Relaxed structures from a DFT study of these cases:
- tetrakis(dimethylamido)hafnium adsorbed on a full inhibitor layer of (dimethylamino)dimethyl(octyl)silane (bound by SiMe2(nOct)(NMe2) → SiC12H28N* + ½ H2; 1.9 per nm²) on bare Ru(0001)
- the reaction Hf(NMe2)4 → C8H23HfN4* + H* (by C-H scission; Hf(NMe2)4 = tetrakis(dimethylamido)hafnium) at a full inhibitor layer of (dimethylamino)dimethyl(octyl)silane (bound by SiMe2(nOct)(NMe2) → SiC12H28N* + ½ H2; 1.9 per nm²) on bare Ru(0001)
- the reaction [C12H28NSi]* + Hf(NMe2)4 → NMe2* + [C12H28NSi]Hf(NMe2)3* (Hf(NMe2)4 = tetrakis(dimethylamido)hafnium) at a full inhibitor layer of (dimethylamino)dimethyl(octyl)silane (bound by SiMe2(nOct)(NMe2) → SiC12H28N* + ½ H2; 1.9 per nm²) on bare Ru(0001)
- the reaction Hf(NMe2)4 → Hf(NMe2)3* + NMe2* (Hf(NMe2)4 = tetrakis(dimethylamido)hafnium) at a full inhibitor layer of (dimethylamino)dimethyl(octyl)silane (bound by SiMe2(nOct)(NMe2) → SiC12H28N* + ½ H2; 1.9 per nm²) on bare Ru(0001)
- tetrakis(dimethylamido)hafnium adsorbed on a full inhibitor layer of (dimethylamino)dimethyl(octyl)silane (bound by SiMe2(nOct)(NMe2) → SiC12H28N* + ½ H2; 1.9 per nm²), less one molecule per cell, on bare Ru(0001)
- the reaction Hf(NMe2)4 → C8H23HfN4* + H* (by C-H scission; Hf(NMe2)4 = tetrakis(dimethylamido)hafnium) at a full inhibitor layer of (dimethylamino)dimethyl(octyl)silane (bound by SiMe2(nOct)(NMe2) → SiC12H28N* + ½ H2; 1.9 per nm²), less one molecule per cell, on bare Ru(0001)
- the reaction Hf(NMe2)4 → Hf(NMe2)3* + NMe2* (Hf(NMe2)4 = tetrakis(dimethylamido)hafnium) at a full inhibitor layer of (dimethylamino)dimethyl(octyl)silane (bound by SiMe2(nOct)(NMe2) → SiC12H28N* + ½ H2; 1.9 per nm²), less one molecule per cell, on bare Ru(0001)
- the reaction [C11H26NSi]* + Hf(NMe2)4 → NMe2* + [C11H26NSi]Hf(NMe2)3* (Hf(NMe2)4 = tetrakis(dimethylamido)hafnium) at a full inhibitor layer of (dimethylamino)dimethyl(octyl)silane (bound by SiMe2(nOct)(NMe2) → SiC12H28N* + ½ H2; 1.9 per nm²), less one molecule per cell, on bare Ru(0001)

They can include metastable forms and reference structures, such as a clean host or a free molecule. Learned potentials proposed many of the starting structures, and made any amorphous part.

A slab (C44H108HfN7Ru100Si3), relaxed in r2SCAN+rVV10 with the first 50 atoms held:
263
Lattice="13.485 0 0 -6.7425 11.6784 0 0 0 32.5" pbc="T T F"
Ru 0 1.557 6
Ru 2.697 1.557 6
Ru 5.394 1.557 6
Ru 8.091 1.557 6
Ru 10.788 1.557 6
Ru -1.349 3.893 6
Ru 1.348 3.893 6
Ru 4.045 3.893 6
Ru 6.742 3.893 6
Ru 9.439 3.893 6
Ru -2.697 6.229 6
Ru 0 6.229 6
Ru 2.697 6.229 6
Ru 5.394 6.229 6
Ru 8.091 6.229 6
Ru -4.046 8.564 6
Ru -1.349 8.564 6
Ru 1.348 8.564 6
Ru 4.045 8.564 6
Ru 6.742 8.564 6
Ru -5.394 10.9 6
Ru -2.697 10.9 6
Ru 0 10.9 6
Ru 2.697 10.9 6
Ru 5.394 10.9 6
Ru 1.348 0.779 8.126
Ru 4.045 0.779 8.126
Ru 6.742 0.779 8.126
Ru 9.439 0.779 8.126
Ru 12.136 0.779 8.126
Ru 0 3.114 8.126
Ru 2.697 3.114 8.126
Ru 5.394 3.114 8.126
Ru 8.091 3.114 8.126
Ru 10.788 3.114 8.126
Ru -1.349 5.45 8.126
Ru 1.348 5.45 8.126
Ru 4.045 5.45 8.126
Ru 6.742 5.45 8.126
Ru 9.439 5.45 8.126
Ru -2.697 7.786 8.126
Ru 0 7.786 8.126
Ru 2.697 7.786 8.126
Ru 5.394 7.786 8.126
Ru 8.091 7.786 8.126
Ru -4.046 10.121 8.126
Ru -1.349 10.121 8.126
Ru 1.348 10.121 8.126
Ru 4.045 10.121 8.126
Ru 6.742 10.121 8.126
Ru 5.393 1.564 10.194
Ru 10.786 1.553 10.24
Ru 1.343 3.899 10.234
Ru 6.759 3.878 10.248
Ru 9.439 3.886 10.234
Ru 2.696 6.23 10.226
Ru 8.085 6.223 10.229
Ru -1.362 8.573 10.242
Ru 1.361 8.568 10.235
Ru 4.064 8.566 10.234
Ru 6.737 8.553 10.248
Ru -5.387 10.901 10.249
Ru 2.694 10.886 10.246
Ru 5.379 10.888 10.224
Ru -0.006 1.549 10.251
Ru 2.711 1.552 10.265
Ru 8.092 1.578 10.277
Ru -1.334 3.895 10.255
Ru 4.019 3.881 10.262
Ru -2.699 6.235 10.26
Ru 0.005 6.209 10.25
Ru 5.389 6.231 10.255
Ru -4.047 8.566 10.259
Ru -2.694 10.917 10.282
Ru -0.019 10.905 10.26
Ru 1.358 0.765 12.276
Ru 6.76 0.79 12.306
Ru 9.445 0.758 12.302
Ru 12.116 0.755 12.266
Ru 0.001 3.058 12.34
Ru 2.691 3.138 12.3
Ru 10.809 3.084 12.278
Ru 5.392 3.19 12.331
Ru -1.385 5.448 12.342
Ru 4.066 5.394 12.294
Ru 6.739 5.413 12.275
Ru 9.403 5.502 12.292
Ru -2.745 7.775 12.28
Ru 0.019 7.8 12.271
Ru 2.631 7.784 12.315
Ru 8.113 7.765 12.275
Ru -4.081 10.096 12.31
Ru 1.371 10.146 12.277
Ru 6.727 10.119 12.29
Ru 5.387 7.72 12.377
Ru -1.358 10.068 12.386
Ru 4.068 10.096 12.359
Ru 4 0.741 12.526
Ru 1.345 5.463 12.517
Ru 8.125 3.117 12.555
H 9.555 3.976 13.319
C 5.365 1.701 13.686
C 1.415 7.088 13.805
H 6.356 1.083 14.014
H 0.349 7.592 14.029
H -2.235 5.77 14.093
C 5.341 10.414 14.109
H 6.501 10.362 14.153
H 9.893 1.052 14.318
N 0.035 2.972 14.524
Si 0.28 4.782 14.513
H 5.148 11.408 14.541
H 1.19 1.217 14.62
H 7.001 6.123 14.604
N -1.46 9.991 14.619
H 5.198 2.181 14.654
H 2.123 2.726 14.733
H 11.417 2.778 14.718
N 5.416 7.506 14.71
H -2.834 8.361 14.692
H -4.728 9.684 14.669
Si -2.74 11.327 14.67
C 8.022 3.075 14.821
H 4.81 5.483 14.768
H 1.753 7.111 14.842
H 7.525 7.797 14.842
C -1.479 5.413 14.856
H 3.49 6.657 14.888
H 0.25 11.196 14.933
C 1.185 2.243 15.026
H 7.091 2.545 15.046
H 0.536 9.462 14.983
H 12.366 1.327 15.064
H 7.886 4.139 15.069
C 6.76 7.065 15.118
H -1.148 7.994 15.104
H 2.529 9.167 15.138
C -1.145 2.413 15.17
C 4.506 6.45 15.197
C -1.935 8.736 15.199
C 9.43 1.179 15.346
C -0.166 10.251 15.265
C -4.289 10.438 15.335
H 8.558 0.515 15.366
H -2.043 4.658 15.408
Si 4.977 9.137 15.395
H -1.379 6.285 15.492
H -5.066 11.183 15.508
N 9.115 2.544 15.599
H 9.269 6.203 15.832
C 3.213 9.198 15.985
H 10.181 0.808 16.054
H 1.145 2.174 16.122
H 3.68 2.461 16.075
H 2.203 5.222 16.063
H 5.617 0.817 16.213
H -1.157 2.639 16.245
C 1.126 5.087 16.216
H 6.803 6.88 16.199
C 4.572 0.507 16.295
H 4.555 6.36 16.294
H -2.16 8.866 16.268
H -4.066 9.957 16.295
H -0.261 10.251 16.361
H 3.061 10.148 16.509
H 0.599 7.174 16.59
H 2.97 8.395 16.685
H 7.071 9.003 16.742
C 3.753 1.67 16.831
H 1.032 4.153 16.786
C 9.479 6.496 16.865
H -2.989 6.918 16.89
C 6.053 9.356 16.931
H 6.802 11.378 16.887
H 2.727 1.336 17.018
H -2.18 11.375 17.039
C 0.58 6.207 17.107
H 8.793 7.313 17.141
H -0.478 6.017 17.324
H 7.903 0.704 17.422
Hf 9.224 3.358 17.49
C 6.178 10.757 17.542
H 5.208 11.267 17.598
H 5.646 8.674 17.691
H 3.199 4.109 17.813
N 9.375 5.376 17.768
H 5.298 2.698 17.921
H -1.448 4.335 17.914
C 4.294 2.298 18.11
H 2.274 6.849 18.281
H -0.784 8.214 18.322
H 6.462 0.837 18.426
C 7.541 1.02 18.404
H -0.496 2.914 18.355
C 1.321 6.328 18.439
H -2.819 8.964 18.417
N 10.88 2.681 18.486
C 3.374 3.395 18.625
C -1.407 3.483 18.597
N 7.853 2.413 18.655
H 1.735 0.346 18.759
H 1.581 5.324 18.785
H 4.376 5.976 18.825
H 0.697 9.036 18.772
H 4.406 1.523 18.881
H 2.396 2.951 18.85
H 5.708 4.839 18.864
H -3.64 10.452 18.874
C 6.807 10.685 18.938
H 7.487 9.825 18.967
C 9.722 5.781 19.12
H 7.993 0.356 19.16
H 0.257 1.147 19.224
H -2.765 6.248 19.154
C -0.083 8.361 19.151
H -1.219 10.805 19.195
C -3.027 9.635 19.255
C 0.842 0.237 19.387
H 9.969 1.015 19.388
H 11.729 0.978 19.417
C 10.858 1.636 19.489
C 4.891 5.252 19.47
H 9.01 6.513 19.526
C 0.52 7.018 19.538
H 6.919 7.068 19.467
H -1.272 3.878 19.619
H 6.023 10.459 19.672
C 3.897 4.157 19.841
H 9.741 4.922 19.8
H -0.299 6.352 19.841
H 5.498 8.007 19.895
C -1.744 10.148 19.896
C 7.45 2.808 19.988
H -3.627 9.074 19.977
H 6.371 2.676 20.142
H 7.68 3.861 20.166
C 6.202 7.262 20.269
C -0.805 9.023 20.323
H 3.06 4.622 20.376
H 1.152 7.143 20.426
H 10.857 2.058 20.508
H 3.053 1.273 20.629
H 4.351 3.458 20.554
C 5.474 5.987 20.67
H 7.964 2.209 20.757
H -2.001 10.771 20.76
C 1.245 0.154 20.854
H -1.386 8.262 20.861
H -0.058 9.395 21.032
H -5.009 10.868 21.04
H 1.687 2.243 21.141
H 6.744 7.711 21.103
H 6.151 5.319 21.212
C 2.179 1.273 21.289
H 4.668 6.236 21.37
H 0.336 0.158 21.465
C 2.651 1.164 22.736
H 3.154 0.2 22.874
H 3.407 1.932 22.92
H 0.98 2.229 23.613
H 0.826 0.475 23.707
C 1.536 1.301 23.765
H 1.936 1.317 24.781

A slab (C36H84N3Ru100Si3), relaxed in r2SCAN+rVV10 with the first 50 atoms held:
226
Lattice="13.485 0 0 -6.7425 11.6784 0 0 0 30" pbc="T T F"
Ru 0 1.557 6
Ru 2.697 1.557 6
Ru 5.394 1.557 6
Ru 8.091 1.557 6
Ru 10.788 1.557 6
Ru -1.349 3.893 6
Ru 1.348 3.893 6
Ru 4.045 3.893 6
Ru 6.742 3.893 6
Ru 9.439 3.893 6
Ru -2.697 6.229 6
Ru 0 6.229 6
Ru 2.697 6.229 6
Ru 5.394 6.229 6
Ru 8.091 6.229 6
Ru -4.046 8.564 6
Ru -1.349 8.564 6
Ru 1.348 8.564 6
Ru 4.045 8.564 6
Ru 6.742 8.564 6
Ru -5.394 10.9 6
Ru -2.697 10.9 6
Ru 0 10.9 6
Ru 2.697 10.9 6
Ru 5.394 10.9 6
Ru 1.348 0.779 8.126
Ru 4.045 0.779 8.126
Ru 6.742 0.779 8.126
Ru 9.439 0.779 8.126
Ru 12.136 0.779 8.126
Ru 0 3.114 8.126
Ru 2.697 3.114 8.126
Ru 5.394 3.114 8.126
Ru 8.091 3.114 8.126
Ru 10.788 3.114 8.126
Ru -1.349 5.45 8.126
Ru 1.348 5.45 8.126
Ru 4.045 5.45 8.126
Ru 6.742 5.45 8.126
Ru 9.439 5.45 8.126
Ru -2.697 7.786 8.126
Ru 0 7.786 8.126
Ru 2.697 7.786 8.126
Ru 5.394 7.786 8.126
Ru 8.091 7.786 8.126
Ru -4.046 10.121 8.126
Ru -1.349 10.121 8.126
Ru 1.348 10.121 8.126
Ru 4.045 10.121 8.126
Ru 6.742 10.121 8.126
Ru 2.678 1.56 10.236
Ru 5.406 1.555 10.213
Ru 10.786 1.562 10.246
Ru 2.691 6.24 10.2
Ru -4.044 8.56 10.243
Ru 1.346 8.559 10.237
Ru 4.042 8.552 10.226
Ru 6.748 8.567 10.244
Ru -0.009 1.568 10.27
Ru 8.083 1.553 10.271
Ru -1.345 3.895 10.251
Ru 1.344 3.913 10.269
Ru 4.046 3.895 10.255
Ru 6.751 3.897 10.261
Ru 9.443 3.888 10.259
Ru -2.697 6.23 10.264
Ru 0.01 6.224 10.266
Ru 5.406 6.221 10.254
Ru 8.092 6.225 10.251
Ru -1.355 8.574 10.256
Ru -5.392 10.905 10.252
Ru -2.691 10.885 10.252
Ru -0.002 10.909 10.263
Ru 2.702 10.884 10.257
Ru 5.391 10.886 10.251
Ru 12.115 0.737 12.297
Ru 1.36 0.767 12.281
Ru 4.005 0.785 12.279
Ru 9.427 0.761 12.318
Ru 2.692 3.101 12.28
Ru 5.407 3.114 12.322
Ru 8.118 3.138 12.312
Ru 10.762 3.139 12.297
Ru 6.767 5.432 12.3
Ru -1.364 5.468 12.302
Ru 4.077 5.458 12.315
Ru 9.437 5.455 12.313
Ru -2.698 7.756 12.301
Ru -0.029 7.79 12.293
Ru 5.439 7.797 12.296
Ru 8.118 7.767 12.287
Ru 2.696 7.86 12.344
Ru -4.067 10.12 12.28
Ru 1.354 10.091 12.289
Ru 6.796 10.108 12.294
Ru 6.702 0.801 12.362
Ru 0.001 3.099 12.402
Ru -1.328 10.114 12.39
Ru 4.027 10.139 12.366
Ru 1.342 5.446 12.497
C 2.724 6.374 13.723
C 5.289 1.433 13.94
H 4.117 1.221 14.041
H 3.727 5.736 14.028
C 4.129 11.37 14.108
H 11.759 0.404 14.217
H 5.928 7.866 14.196
H 5.336 2.485 14.344
H 9.984 0.351 14.352
H 7.338 10.11 14.547
N 0.008 3.051 14.633
Si 1.056 4.577 14.687
H 2.549 6.757 14.734
N -1.299 10.227 14.719
H 0.045 0.956 14.846
H 1.638 1.707 14.787
H -0.325 8.357 14.818
H -2.653 8.612 14.827
H 0.755 9.761 14.816
H 11.526 2.349 14.921
H -1.813 4.107 14.873
H -3.417 10.21 14.89
C 0.619 1.828 15.166
H 7.294 2.685 15.219
C -1.33 3.193 15.222
H 3.219 3.359 15.167
C -0.194 9.379 15.196
C -2.553 9.628 15.228
Si 5.705 0.262 15.317
H 8.179 0.326 15.334
C 5.638 7.965 15.296
H 4.63 7.577 15.416
H 2.542 8.743 15.441
H -0.842 6.039 15.485
C 7.091 9.843 15.605
Si 4.391 10.387 15.733
C 2.542 3.99 15.758
H 6.358 7.296 15.781
N 5.761 9.308 15.755
H 9.595 2.355 15.88
C 0.134 5.734 15.87
H 7.84 9.101 15.903
C 7.394 0.668 16.015
H 8.693 4.7 15.959
H 4.324 5.196 16.017
H 0.716 6.647 16.02
C 7.496 2.197 16.182
H 7.224 10.745 16.207
H 0.649 1.843 16.266
H -1.276 3.209 16.32
H -0.16 9.339 16.295
C 2.94 9.345 16.259
H -2.556 9.572 16.325
H 3.432 0.405 16.386
H 2.086 3.316 16.491
C 3.375 5.029 16.536
C 8.87 2.662 16.642
H 2.877 6.003 16.562
H 2.138 9.974 16.647
C 4.469 0.536 16.706
H 12.172 0.745 16.674
H 6.728 2.549 16.881
C 8.979 4.167 16.874
H -0.004 5.269 16.853
H 9.018 7.033 16.886
H 7.553 0.175 16.982
C 11.467 0 17.054
H 4.574 1.567 17.055
H 10.033 4.415 17.054
H 3.264 8.68 17.066
H 10.528 0.55 17.184
H 9.144 2.143 17.57
H -2.097 11.558 17.563
H 7.486 7.368 17.677
H 7.109 4.798 17.783
C 8.55 7.185 17.867
H 4.129 3.621 17.982
C 3.667 4.615 17.982
H -4.488 9.321 17.979
C 8.156 4.651 18.073
H 1.779 6.552 18.218
H -0.859 7.673 18.152
H 6.15 10.616 18.278
H 1.641 3.999 18.422
H 4.412 5.299 18.409
H 0.68 8.486 18.427
C 5.218 11.176 18.411
C -4.327 8.403 18.551
C 8.69 5.928 18.717
H -3.249 8.279 18.687
H 8.151 3.86 18.832
H 4.502 10.463 18.836
C 2.429 4.611 18.882
C -0.269 8.217 18.897
H -0.639 1.383 18.95
H 9.75 5.782 18.965
H -0.795 9.146 19.132
H -0.192 5.431 19.232
C 1.874 6.005 19.16
C 12.171 0.643 19.399
H 1.552 1.143 19.436
H 4.065 1.773 19.4
H 11.215 1.162 19.537
H -4.764 8.552 19.541
H 8.176 6.096 19.67
H -3.487 11.071 19.739
H 2.666 4.118 19.831
H 2.594 6.567 19.77
C 0.519 5.985 19.858
H -6.007 10.524 20.032
C -0.057 7.37 20.149
H 5.205 0.815 20.346
C 4.197 1.238 20.342
C 1.714 0.718 20.434
C 3.132 0.163 20.509
H -1.012 7.251 20.668
C -6.091 11.348 20.748
C 12.705 0.207 20.762
H 0.602 5.422 20.795
H 0.604 7.904 20.841
H 1.614 1.554 21.139
H 4.141 1.973 21.149
H 5.296 11.116 21.168
H 12.655 1.052 21.457
H -3.474 11.334 21.47
H -5.869 10.915 21.73

A slab (C44H108HfN7Ru100Si3), relaxed in r2SCAN+rVV10 with the first 50 atoms held:
263
Lattice="13.485 0 0 -6.7425 11.6784 0 0 0 32.5" pbc="T T F"
Ru 0 1.557 6
Ru 2.697 1.557 6
Ru 5.394 1.557 6
Ru 8.091 1.557 6
Ru 10.788 1.557 6
Ru -1.349 3.893 6
Ru 1.348 3.893 6
Ru 4.045 3.893 6
Ru 6.742 3.893 6
Ru 9.439 3.893 6
Ru -2.697 6.229 6
Ru 0 6.229 6
Ru 2.697 6.229 6
Ru 5.394 6.229 6
Ru 8.091 6.229 6
Ru -4.046 8.564 6
Ru -1.349 8.564 6
Ru 1.348 8.564 6
Ru 4.045 8.564 6
Ru 6.742 8.564 6
Ru -5.394 10.9 6
Ru -2.697 10.9 6
Ru 0 10.9 6
Ru 2.697 10.9 6
Ru 5.394 10.9 6
Ru 1.348 0.779 8.126
Ru 4.045 0.779 8.126
Ru 6.742 0.779 8.126
Ru 9.439 0.779 8.126
Ru 12.136 0.779 8.126
Ru 0 3.114 8.126
Ru 2.697 3.114 8.126
Ru 5.394 3.114 8.126
Ru 8.091 3.114 8.126
Ru 10.788 3.114 8.126
Ru -1.349 5.45 8.126
Ru 1.348 5.45 8.126
Ru 4.045 5.45 8.126
Ru 6.742 5.45 8.126
Ru 9.439 5.45 8.126
Ru -2.697 7.786 8.126
Ru 0 7.786 8.126
Ru 2.697 7.786 8.126
Ru 5.394 7.786 8.126
Ru 8.091 7.786 8.126
Ru -4.046 10.121 8.126
Ru -1.349 10.121 8.126
Ru 1.348 10.121 8.126
Ru 4.045 10.121 8.126
Ru 6.742 10.121 8.126
Ru 5.405 1.555 10.243
Ru 10.783 1.557 10.244
Ru -1.345 3.897 10.247
Ru 6.756 3.894 10.238
Ru 0.014 6.214 10.246
Ru 2.692 6.242 10.2
Ru 8.086 6.235 10.236
Ru -4.047 8.564 10.245
Ru -1.355 8.578 10.243
Ru 1.351 8.561 10.225
Ru 4.041 8.554 10.228
Ru 6.744 8.568 10.232
Ru -5.402 10.905 10.247
Ru -0.007 1.57 10.291
Ru 2.705 1.559 10.261
Ru 8.09 1.56 10.279
Ru 1.345 3.904 10.271
Ru 4.036 3.898 10.251
Ru 9.432 3.872 10.255
Ru -2.688 6.232 10.256
Ru 5.401 6.23 10.258
Ru -2.68 10.906 10.251
Ru -0.013 10.912 10.268
Ru 2.7 10.887 10.261
Ru 5.387 10.891 10.253
Ru 12.131 0.743 12.3
Ru 1.341 0.792 12.285
Ru 6.726 0.782 12.312
Ru 9.398 0.762 12.32
Ru 2.719 3.09 12.304
Ru 5.347 3.087 12.276
Ru 10.777 3.117 12.288
Ru 6.801 5.44 12.337
Ru -1.345 5.474 12.282
Ru 4.055 5.46 12.31
Ru 9.48 5.472 12.261
Ru -2.687 7.755 12.283
Ru -0.006 7.774 12.265
Ru 5.448 7.808 12.283
Ru 8.073 7.796 12.285
Ru -4.064 10.135 12.292
Ru 1.343 10.093 12.285
Ru 6.753 10.09 12.288
Ru 4.015 0.758 12.371
Ru -0.04 3.123 12.414
Ru 8.039 3.158 12.403
Ru 2.698 7.847 12.357
Ru -1.325 10.077 12.39
Ru 4.035 10.134 12.382
Ru 1.354 5.453 12.517
C 2.734 6.38 13.763
H 3.74 5.732 14.04
N 7.435 4.419 14.085
H -4.086 10.555 14.194
C 4.055 11.313 14.175
C -3.595 11.595 14.167
H 9.854 0.258 14.326
H 11.622 0.407 14.259
H 5.52 3.55 14.45
H 9.384 5.289 14.358
H -2.032 7.714 14.475
H 2.367 0.533 14.629
H 4.857 8.21 14.611
H 6.817 10.315 14.589
H 11.183 2.707 14.739
N -0.245 3.211 14.665
H -1.957 4.446 14.733
Si 0.933 4.642 14.676
N -1.495 9.747 14.712
H 6.274 1.299 14.842
H 2.57 6.738 14.788
H 0.223 8.537 14.751
C 8.471 5.01 14.92
H -3.397 8.783 14.86
H 0.527 10.264 14.938
H -0.416 1.156 15.03
H 1.226 1.771 15.003
H 3.192 3.65 15.022
C 6.33 4.086 14.97
C -1.611 3.484 15.114
C -2.343 8.594 15.068
C -0.153 9.457 15.215
C 0.214 1.998 15.32
Si -2.207 11.265 15.35
H 5.887 5.002 15.388
H 8.109 5.93 15.405
H -0.861 6.234 15.378
H 6.331 7.627 15.415
C 5.378 8.13 15.581
H 2.434 8.811 15.554
C 2.415 3.978 15.727
H 8.801 4.296 15.695
C 6.871 10.083 15.673
C 5.801 0.907 15.752
H 6.667 3.448 15.795
C 0.056 5.863 15.836
H 7.702 9.373 15.786
Si 4.133 10.567 15.883
H 0.685 6.734 16.035
H 5.168 1.73 16.12
H -2.218 8.328 16.129
H 7.781 0.267 16.234
H 2.098 3.067 16.238
H -1.673 3.49 16.216
H 4.75 7.527 16.245
N 5.607 9.487 16.18
H 7.095 11.013 16.205
H -0.159 9.314 16.308
H 0.195 2.106 16.419
C 2.743 9.446 16.388
H 10.207 1.029 16.648
H 4.106 5.036 16.585
H 1.887 10.034 16.715
C 6.881 0.545 16.791
H 11.91 0.913 16.849
C 3.043 4.889 16.807
H -0.201 5.404 16.794
H 2.601 5.891 16.8
H -3.885 10.366 17.021
C 10.986 0.363 17.052
C -2.91 10.857 17.067
H 7.543 2.553 17.233
H 9.296 6.709 17.232
H 3.038 8.816 17.23
H -0.14 11.334 17.369
H 7.312 5.303 17.482
H 3.708 0.112 17.625
H -2.244 10.217 17.658
C 7.264 1.648 17.781
H -4.163 8.313 17.977
H 0.806 3.896 18.052
N 7.454 7.324 18.077
C 8.908 7.304 18.07
H 0.021 0.487 18.175
H 3.267 3.251 18.164
C 2.919 4.289 18.213
H 5.83 5.974 18.162
C 6.919 5.985 18.247
H -0.788 7.578 18.231
Hf 6.417 9.05 18.219
H 8.167 1.329 18.315
H 5.25 2.212 18.332
H 1.281 6.408 18.333
H 4.051 7.187 18.389
H 1.752 0.583 18.508
C 10.775 0.253 18.56
H 10.082 2.276 18.703
C 6.199 1.975 18.826
C 1.501 4.321 18.788
H -1.012 5.193 18.806
H 3.082 11.425 18.772
C 0.795 0.206 18.892
H 3.594 4.803 18.91
H 9.301 6.863 18.998
H 4.8 11.303 19.028
H 11.775 2.087 19.097
N -5.923 10.451 19.096
C 10.787 1.626 19.231
H 7.184 5.567 19.229
C 1.045 5.73 19.16
C -0.965 7.288 19.274
H 5.489 0.006 19.358
H 6.492 2.887 19.362
H -2.05 7.306 19.411
C 3.969 7.659 19.374
C -0.448 5.862 19.467
H 2.95 8.061 19.451
N 4.959 8.699 19.561
H 1.444 3.671 19.67
H 0.579 0.738 19.831
C 6.002 0.846 19.838
H -3.92 10.275 19.775
H 9.664 4.294 19.868
H 1.635 6.079 20.016
H 0.748 8.392 20.04
H 6.989 0.469 20.136
H 3.311 1.051 20.146
H 4.07 6.864 20.126
H -0.756 9.305 20.054
C -4.948 10.054 20.098
C -0.329 8.311 20.206
H 3.881 2.701 20.256
H -5.01 8.98 20.301
H -0.656 5.525 20.49
H 8.43 3.293 20.609
C 10.441 1.577 20.713
H 9.463 1.091 20.832
C 3.821 1.76 20.809
C 9.331 3.88 20.828
C 4.809 9.313 20.868
H 3.822 9.785 20.973
H 5.569 10.079 21.023
H -5.124 10.583 21.046
C 5.227 1.245 21.091
H 11.165 0.934 21.23
H -2.951 6.391 21.182
H 11.386 3.413 21.327
H 8.14 5.607 21.324
H -0.482 8.036 21.254
C 10.398 2.943 21.396
H 5.788 2.013 21.64
H 4.903 8.563 21.666
H 5.162 0.378 21.761
H 2.001 2.349 21.847
C 8.956 5.025 21.769
C 2.997 1.963 22.072
C -3.37 5.958 22.094
H 10.203 2.795 22.465
H 2.877 1.024 22.618
H -2.562 5.432 22.607
H 3.483 2.674 22.746
H 8.555 4.602 22.697
H -3.689 6.78 22.738
